First-principles data

With ωB97M-V//ωB97X-D3(BJ), we obtain for the gas-phase dissociation GeCpCl3⁻ → GeCpCl2⁻ + Cl (remark: not checked against measurements) a 0 K dissociation energy of 1.90 eV.

With ωB97M-V//ωB97X-D3(BJ), we obtain for the gas-phase dissociation Y(iPr)Cl2⁻ → Y(iPr)Cl⁻ (rearranged) + Cl (remark: not checked against measurements) a 0 K dissociation energy of 5.38 eV.

With ωB97M-V//ωB97X-D3(BJ), we obtain for the gas-phase dissociation PtCpMe3⁻ (rearranged) → PtMe3 + Cp⁻ (remark: not checked against measurements) a 0 K dissociation energy of 1.77 eV.

Calculations on the gas-phase dissociation CoCp(CO)(thf)⁻ (in loosely held pieces) → CoCp(CO)⁻ + THF (thf: tetrahydrofuran) with ωB97M-V//ωB97X-D3(BJ) (remark: not checked against measurements; spin-contaminated) yield a 0 K dissociation energy of 0.36 eV.

Calculations on the gas-phase dissociation Co(acac)(CO)⁺ → Co(acac) + CO⁺ (acac: acetylacetonato) with ωB97M-V//ωB97X-D3(BJ) (remark: not checked against measurements) yield a 0 K dissociation energy of 8.88 eV.

Calculations on the gas-phase dissociation Pt(OH)(acac)⁻ → Pt(OH)⁻ + acac (acac: acetylacetonato) with ωB97M-V//ωB97X-D3(BJ) (remark: not checked against measurements) yield a 0 K dissociation energy of 3.33 eV.

With ωB97M-V//ωB97X-D3(BJ), we obtain for the gas-phase dissociation Co(CO)(NO)(PMe3)⁺ → Co(CO)(NO) + PMe3⁺ (remark: not checked against measurements; spin-contaminated) a 0 K dissociation energy of 3.01 eV.

Calculations on the gas-phase dissociation of SiH(NiPr₂)⁺ into SiH + rearranged NiPr₂⁺ with ωB97M-V//ωB97X-D3(BJ) (remark: not checked against measurements) yield a 0 K dissociation energy of 0.90 eV.

Calculations on the gas-phase dissociation Ni(OH)(iPr-amd)⁺ → Ni(iPr-amd)⁺ + OH (iPr-amd: N,N'-diisopropylacetamidinato) with ωB97M-V//ωB97X-D3(BJ) (remark: not checked against measurements; a ground state's spin is unsure) yield a 0 K dissociation energy of 2.86 eV.

With ωB97M-V//ωB97X-D3(BJ), we obtain for the gas-phase dissociation V(OH)(OEt)3⁺ → V(OEt)3 + OH⁺ (remark: not checked against measurements) a 0 K dissociation energy of 9.78 eV.

With ωB97M-V//ωB97X-D3(BJ), we obtain for the gas-phase dissociation CrCpF⁻ → CrCp + F⁻ (remark: not checked against measurements) a 0 K dissociation energy of 3.15 eV.

With ωB97M-V//ωB97X-D3(BJ), we obtain for the gas-phase dissociation BMe2(SiMe3)⁻ → BMe(SiMe3)⁻ + CH3 (remark: not checked against measurements; more diffuse functions might bind the anion more; the ion is at best metastable) a 0 K dissociation energy of 3.81 eV.

With ωB97M-V//ωB97X-D3(BJ), we obtain for the gas-phase dissociation Y(OH)(OiPr)2⁺ → Y(OH)(OiPr)⁺ + OiPr (remark: not checked against measurements) a 0 K dissociation energy of 1.75 eV.

Calculations on the gas-phase dissociation PdH(hfac)⁻ → PdH⁻ + hfac (hfac: hexafluoroacetylacetonato) with ωB97M-V//ωB97X-D3(BJ) (remark: not checked against measurements) yield a 0 K dissociation energy of 4.29 eV.

With ωB97M-V//ωB97X-D3(BJ), we obtain for the gas-phase dissociation Ti(tBu)(OMe)3⁻ → Ti(tBu)(OMe)2⁻ (rearranged) + OCH3 (remark: not checked against measurements; a ground state's spin is unsure) a 0 K dissociation energy of 4.47 eV.

Calculations on the gas-phase dissociation MnCp(CO)2(N2)⁺ → MnCp(CO)(N2)⁺ + CO with ωB97M-V//ωB97X-D3(BJ) (remark: not checked against measurements; far from the other functionals; the double hybrid and the other functionals disagree; a ground state's spin is unsure) yield a 0 K dissociation energy of 0.69 eV.

Calculations on the gas-phase dissociation Co(CO)2(NO)(SMe2)⁻ (in loosely held pieces) → Co(CO)2(NO)⁻ + Me2S with ωB97M-V//ωB97X-D3(BJ) (remark: not checked against measurements; spin-contaminated) yield a 0 K dissociation energy of 0.29 eV.

Calculations on the gas-phase dissociation GeF(hmds)⁺ → Ge(hmds)⁺ + F (hmds: bis(trimethylsilyl)amido) with ωB97M-V//ωB97X-D3(BJ) (remark: not checked against measurements) yield a 0 K dissociation energy of 2.80 eV.

With ωB97M-V//ωB97X-D3(BJ), we obtain for the gas-phase dissociation Ga(NH2)(NHtBu)2⁺ → Ga(NHtBu)2⁺ + NH2 (remark: not checked against measurements) a 0 K dissociation energy of 1.97 eV.

With ωB97M-V//ωB97X-D3(BJ), we obtain for the gas-phase dissociation Pd(NH2)(hfac)⁻ → Pd(hfac)⁻ + NH2 (hfac: hexafluoroacetylacetonato) (remark: not checked against measurements) a 0 K dissociation energy of 2.64 eV.

Calculations on the gas-phase dissociation Ge(hmds)2⁺ → Ge(hmds)⁺ + hmds (hmds: bis(trimethylsilyl)amido) with ωB97M-V//ωB97X-D3(BJ) (remark: not checked against measurements) yield a 0 K dissociation energy of 2.07 eV.

Calculations on the gas-phase dissociation As(NEt2)2(OH)⁺ → As(NEt2)(OH)⁺ + NEt2 with ωB97M-V//ωB97X-D3(BJ) (remark: not checked against measurements) yield a 0 K dissociation energy of 1.40 eV.

Calculations on the gas-phase dissociation ZnEt(NMe2)⁺ → ZnEt + NMe2⁺ (rearranged) with ωB97M-V//ωB97X-D3(BJ) (remark: not checked against measurements; a structure keeps a stray imaginary mode) yield a 0 K dissociation energy of 1.38 eV.

With ωB97M-V//ωB97X-D3(BJ), we obtain for the gas-phase fragmentation of BH₂(NiPr₂)⁺ to H⁺ and neutral BH(NiPr₂) (remark: not checked against measurements) a 0 K dissociation energy of 9.39 eV.